Formula	System	Method	Remark	Energy of the molecular precursor state relative to the gas-phase molecule plus the empty glass [eV]
amorphous phase of CaMgSi$_{2}$O$_{6}$	reaction Mg-O + NH3 → Mg-NH2 + H-O of one molecule with one Mg-O bond, at one 2.19 Å bond picked as typical, with the attacked Mg bonded to 6 O, and the leaving O to 1 Si, 2 Mg and 1 Ca at angles of 93°, 113° and 138° to the bond	r2SCAN on r2SCAN+rVV10 geometries	not checked against measurements; a learned potential made the glass; other bonds change too; the search is unsure in glasses with a metal	-0.06
amorphous phase of LaAlO$_{3}$	reaction La-O + H2 → La-H + H-O of one molecule with one La-O bond, single 2.79 Å bond chosen for low E$_{TS}$, 6 O around the attacked La and 4 La around the leaving O, whose other bonds make 87°, 127° and 130° with this one	r2SCAN+rVV10	not checked against measurements; a learned potential made the glass; the search is unsure in glasses with a metal	-0.02
amorphous InGaZnO4	reaction Ga-O + CH3OH → Ga-OCH3 + H-O of one molecule with one Ga-O bond, at one 1.86 Å bond picked as typical, with the attacked Ga bonded to 5 O, and the leaving O to 2 Ga, 1 In and 1 Zn at angles of 91°, 100° and 158° to the bond	r2SCAN on r2SCAN+rVV10 geometries	not checked against measurements; a learned potential made the glass; other bonds change too; the search is unsure in glasses with a metal; includes a lasting rearrangement of the glass	2.50
amorphous phase of ZrO$_{2}$	reaction Zr-O + H2S → Zr-SH + H-O of one molecule with one Zr-O bond, for one representative 2.18 Å Zr–O bond, attacked Zr coordinated by 7 O, leaving O by 3 Zr, at 102° and 103° to the breaking bond	rev-vdW-DF2 on r2SCAN+rVV10 geometries	not checked against measurements; a learned potential made the glass; other bonds change too; the search is unsure in glasses with a metal	3.43